DFT results

crystal; symmetry; theory; remark; enthalpy of formation [eV per atom]
triclinic C4H12Cl6O4Ta2; P-1, #2; r2SCAN+D3(BJ)-ATM; -; -0.98
rhombohedral Ru3Se4; R-3m, #166; vdW-DF-cx; doubtful: it includes the strain energy of another functional's geometry; 0.13